DFT results

With LDA, we obtain for cubic Pt4Sc3YSb4 (space group P-43m) a Voigt–Reuss–Hill shear modulus of 59.99 GPa, an aggregate Young's modulus Y (VRH) of 155.8 GPa, a Γ-point frequency of the computational cell's topmost phonon branch of 253.7 cm^-1, a formation energy referenced to the F-43m phases of YPtSb and ScPtSb of 9.495 meV per atom, a VRH Poisson's ratio of 0.298 and a polycrystalline P-wave velocity of 4.602 km s⁻¹.
Calculations on monoclinic In3Hg2CdSb3Se3 (space group Cm) with GGA-PBEsol yield a Voigt–Reuss–Hill shear modulus of 17.39 GPa, an aggregate Young's modulus Y (VRH) of 46.13 GPa, a VRH Poisson's ratio of 0.327, a polycrystalline P-wave velocity of 3.256 km s⁻¹, a polycrystalline transverse sound velocity of 1.653 km s⁻¹ and a θ_D from the mean sound velocity of 174.2 K.
With MACE-MPA-0 (machine-learned potential), we obtain for triclinic Pb2CdZnP3As (space group P1) a Voigt–Reuss–Hill shear modulus of 16.18 GPa, an aggregate Young's modulus Y (VRH) of 44.03 GPa, a VRH Poisson's ratio of 0.361, a polycrystalline P-wave velocity of 3.561 km s⁻¹, a polycrystalline transverse sound velocity of 1.662 km s⁻¹ and a θ_D from the mean sound velocity of 185.8 K.
With PET-OMAD-S (machine-learned potential), we obtain for MgLuNO (space group P4/mmm) a Voigt–Reuss–Hill shear modulus of 148.2 GPa, an aggregate Young's modulus Y (VRH) of 352.0 GPa, a C11 of 407.3 GPa, a C12 of 59.49 GPa, a C13 of 105.8 GPa and a C33 of 333.1 GPa.
Calculations on cubic NaSrBa2 (space group F-43m) with MACE-MPA-0 (machine-learned potential) yield a Voigt–Reuss–Hill shear modulus of 2.11 GPa, an aggregate Young's modulus Y (VRH) of 5.82 GPa, a C11 of 8.58 GPa, a C12 of 7.95 GPa, a C44 of 5.61 GPa and a VRH Poisson's ratio of 0.381.
Calculations on monoclinic V4Ta2CN2 (space group C2) with SevenNet-0 (machine-learned potential) yield a Voigt–Reuss–Hill shear modulus of 65.69 GPa, an aggregate Young's modulus Y (VRH) of 179.7 GPa, a VRH Poisson's ratio of 0.368, a polycrystalline P-wave velocity of 5.781 km s⁻¹, a polycrystalline transverse sound velocity of 2.643 km s⁻¹ and a θ_D from the mean sound velocity of 388.6 K.
Calculations on tetragonal In3Cu3NbTa (space group P4mm) with PET-OMAD-S (machine-learned potential) yield a Voigt–Reuss–Hill shear modulus of 53.62 GPa, an aggregate Young's modulus Y (VRH) of 140.3 GPa, a C11 of 192.2 GPa, a C12 of 85.82 GPa, a C13 of 92.19 GPa and a C33 of 175.1 GPa.
With PET-OMat-S (machine-learned potential), we obtain for monoclinic Pt6W3Cr2V (space group C2/m) a Voigt–Reuss–Hill shear modulus of 125.9 GPa, an aggregate Young's modulus Y (VRH) of 316.3 GPa, a Γ-point frequency of the computational cell's topmost phonon branch of 238.3 cm^-1, a VRH Poisson's ratio of 0.256, a polycrystalline P-wave velocity of 4.696 km s⁻¹ and a polycrystalline transverse sound velocity of 2.688 km s⁻¹.
With GGA-PBEsol, we obtain for monoclinic Mg5S4Se (space group C2/m) a Voigt–Reuss–Hill shear modulus of 52.20 GPa, an aggregate Young's modulus Y (VRH) of 127.0 GPa, a VRH Poisson's ratio of 0.217, a polycrystalline P-wave velocity of 6.892 km s⁻¹ and a polycrystalline transverse sound velocity of 4.144 km s⁻¹.
Calculations on tetragonal Tl2BaTe4 (space group P4/nbm) with GGA-PBEsol yield a Voigt–Reuss–Hill shear modulus of 8.18 GPa, an aggregate Young's modulus Y (VRH) of 21.71 GPa, a C11 of 35.28 GPa, a C12 of 14.72 GPa, a C13 of 12.22 GPa and a C33 of 39.12 GPa.
With GGA-PBEsol, we obtain for rhombohedral Sn2InLiO6 (space group R3) a Voigt–Reuss–Hill shear modulus of 74.73 GPa, an aggregate Young's modulus Y (VRH) of 191.1 GPa, a C11 of 253.7 GPa, a C12 of 105.6 GPa and a C13 of 90.06 GPa.
With MACE-MPA-0+D3(BJ) (machine-learned potential), we obtain for rhombohedral BiSbIn2O6 (space group R3) a Voigt–Reuss–Hill shear modulus of 21.28 GPa, an aggregate Young's modulus Y (VRH) of 57.94 GPa, a Γ-point frequency of the computational cell's topmost phonon branch of 596.3 cm^-1, a VRH Poisson's ratio of 0.361, a polycrystalline P-wave velocity of 3.637 km s⁻¹ and a polycrystalline transverse sound velocity of 1.696 km s⁻¹.
With PET-OMat-S (machine-learned potential), we obtain for MgZrAuPd (space group F-43m) a Voigt–Reuss–Hill shear modulus of 25.24 GPa, an aggregate Young's modulus Y (VRH) of 70.58 GPa, a C11 of 139.4 GPa, a C12 of 104.0 GPa, a C44 of 32.04 GPa and a VRH Poisson's ratio of 0.398.
With SevenNet-l3i5 (machine-learned potential), we obtain for tetragonal CuAgHf (space group I4mm) a Voigt–Reuss–Hill shear modulus of 27.59 GPa, an aggregate Young's modulus Y (VRH) of 76.71 GPa, a C11 of 121.6 GPa, a C12 of 113.7 GPa, a C13 of 109.2 GPa and a C33 of 146.6 GPa.
Calculations on Sn2Cd3S2Te3 (space group R-3m) with GGA-PBEsol yield a Voigt–Reuss–Hill shear modulus of 22.71 GPa, an aggregate Young's modulus Y (VRH) of 60.40 GPa, a VRH Poisson's ratio of 0.330, a polycrystalline P-wave velocity of 3.661 km s⁻¹, a polycrystalline transverse sound velocity of 1.846 km s⁻¹ and a θ_D from the mean sound velocity of 209.5 K.
Calculations on tetragonal Ga2AgLiSe4 (space group I-4) with MACE-MPA-0 (machine-learned potential) yield a Voigt–Reuss–Hill shear modulus of 16.56 GPa, an aggregate Young's modulus Y (VRH) of 43.39 GPa, a C11 of 52.85 GPa, a C12 of 29.03 GPa, a C13 of 32.31 GPa and a C33 of 49.92 GPa.
With MACE-MPA-0 (machine-learned potential), we obtain for tetragonal In2Sr4CaBaO2 (space group I4/mmm) a Voigt–Reuss–Hill shear modulus of 23.87 GPa, an aggregate Young's modulus Y (VRH) of 59.56 GPa, a Γ-point frequency of the computational cell's topmost phonon branch of 252.6 cm^-1, a VRH Poisson's ratio of 0.248, a polycrystalline P-wave velocity of 3.946 km s⁻¹ and a polycrystalline transverse sound velocity of 2.286 km s⁻¹.
With PET-OMAD-S (machine-learned potential), we obtain for TaNb5C6 (space group P-6) a Voigt–Reuss–Hill shear modulus of 116.3 GPa, an aggregate Young's modulus Y (VRH) of 304.1 GPa, a Γ-point frequency of the computational cell's topmost phonon branch of 756.6 cm^-1, a VRH Poisson's ratio of 0.308, a polycrystalline P-wave velocity of 7.102 km s⁻¹ and a polycrystalline transverse sound velocity of 3.744 km s⁻¹.
Calculations on orthorhombic SnZn2BaGe (space group Imm2) with PET-MAD-S 1.6 (machine-learned potential) (remark: doubtful: the cell is unstable against strain in DFT) yield a Voigt–Reuss–Hill shear modulus of 26.42 GPa, an aggregate Young's modulus Y (VRH) of 66.96 GPa, a VRH Poisson's ratio of 0.267, a polycrystalline P-wave velocity of 3.596 km s⁻¹, a polycrystalline transverse sound velocity of 2.026 km s⁻¹ and a θ_D from the mean sound velocity of 233.6 K.
Calculations on NiAgAl2 (space group R3m) with PET-OMat-S (machine-learned potential) yield a Voigt–Reuss–Hill shear modulus of 39.26 GPa, an aggregate Young's modulus Y (VRH) of 104.6 GPa, a C11 of 146.9 GPa, a C12 of 85.75 GPa, a C13 of 69.28 GPa and a C33 of 196.4 GPa.
Calculations on LiCoBr4 (space group I-4) with r²SCAN yield a Voigt–Reuss–Hill shear modulus of 4.25 GPa, an aggregate Young's modulus Y (VRH) of 10.75 GPa, a Γ-point frequency of the computational cell's topmost phonon branch of 314.1 cm^-1, a largest atomic spin magnetic moment of 2.755 μB, a VRH Poisson's ratio of 0.265 and a polycrystalline P-wave velocity of 1.968 km s⁻¹.
Calculations on monoclinic ThCs2Cl4IBr (space group Cm) with GGA-PBEsol yield a Voigt–Reuss–Hill shear modulus of 3.78 GPa, an aggregate Young's modulus Y (VRH) of 10.11 GPa, a Γ-point frequency of the computational cell's topmost phonon branch of 283.1 cm^-1, a formation energy referenced to the C2/m phases of Cs2ThCl4Br2 and Cs2ThCl4I2 of 3.059 meV per atom, a VRH Poisson's ratio of 0.338 and a polycrystalline P-wave velocity of 1.900 km s⁻¹.
Calculations on rhombohedral SnIn2CdO6 (space group R3) with SevenNet-0 (machine-learned potential) yield a Voigt–Reuss–Hill shear modulus of 46.98 GPa, an aggregate Young's modulus Y (VRH) of 127.0 GPa, a C11 of 235.3 GPa, a C12 of 134.8 GPa, a C13 of 98.66 GPa and a C33 of 176.9 GPa.
Calculations on monoclinic SnBa5S6 (space group C2/m) with GGA-PBEsol yield a Voigt–Reuss–Hill shear modulus of 25.30 GPa, an aggregate Young's modulus Y (VRH) of 64.60 GPa, a VRH Poisson's ratio of 0.277, a polycrystalline P-wave velocity of 4.251 km s⁻¹, a polycrystalline transverse sound velocity of 2.362 km s⁻¹ and a θ_D from the mean sound velocity of 250.8 K.